Calculated properties

1. Sc2Mg2Ag2AuIn (P-4m2): DFT-r2SCAN interband ε2 (3 eV) 12, interband ε2 (5 eV) 8.4